Simulation summary

crystal; symmetry; method; energy separation between the two highest valence bands [eV]
zirconium silicate; I4_1/amd, tetragonal; DFT-r2SCAN; 0.16
KGaP2O7; P2_1/c, monoclinic; DFT-r2SCAN; 0.00
Bi2TeO6; P2_1/c, monoclinic; DFT-r2SCAN; 0.00
cesium hexafluoroplatinate(IV); P-3m1, trigonal; DFT-r2SCAN; 0.00
BaSnS2; Pm, monoclinic; r2SCAN+rVV10; 1.90
PdIn6Ga2O8; Fm-3m, cubic; DFT-r2SCAN; 0.00
ordered Mg0.5Cd0.5Te0.5Se0.5; Cc, monoclinic; r2SCAN+rVV10; 0.05
LiTlGa2Cl8; R-3, rhombohedral; r2SCAN+rVV10; 0.00
C11H17NO3S; P-1, triclinic; r2SCAN+rVV10; 0.01
C16H14MnN3O4; P-1, triclinic; r2SCAN+rVV10; 0.01
OF2; Pnma; r2SCAN+rVV10; 0.00
CsNaPtBi2; Cmcm, orthorhombic; r2SCAN+rVV10; 0.26
ordered Cs1.5Rb0.5HgCl4; P-3m1, trigonal; r2SCAN+rVV10; 0.00
C14H18BrF2NO3; P2_1, monoclinic; r2SCAN+rVV10; 0.00
PdInTaO6; P42nm; DFT-r2SCAN; 0.00
SrYb2SbBr3; P4/mmm, tetragonal; r2SCAN+rVV10; 0.00
CuPtPS2; Cmc2_1, orthorhombic; DFT-r2SCAN; 0.49
BaCa2SnBr8; P2/m, monoclinic; r2SCAN+rVV10; 0.95
BaGa2O4; Ama2; DFT-r2SCAN; 0.00
Rb3Ti3P7S25; P6_3, hexagonal; r2SCAN+rVV10; 0.00
FrHS3; P2_1, monoclinic; r2SCAN+rVV10; 0.00
ordered CdTe0.2Se0.8; P3m1, trigonal; r2SCAN+rVV10; 0.00
ZnH2P2O7; C2/c, monoclinic; DFT-r2SCAN; 0.00
ordered Rb0.5Na0.5SbO2; C2, monoclinic; DFT-r2SCAN; 1.06
AlTa3(PO4)6; R3, rhombohedral; DFT-r2SCAN; 0.02
Tl3TbBi2S6; C2/m, monoclinic; r2SCAN+rVV10; 0.65
Li2In2Se3S; C2; r2SCAN+rVV10; 0.06
BaPb4S5; Immm, orthorhombic; r2SCAN+rVV10; 0.38
Cs2YP2S7; C2, monoclinic; r2SCAN+rVV10; 0.02
Rb3LaBi2S6; C2/m; r2SCAN+rVV10; 0.17
zirconium disulfide; I4/m, tetragonal; r2SCAN+rVV10; 0.02
Na2AgCaBr5; Cmc2_1, orthorhombic; r2SCAN+rVV10; 0.00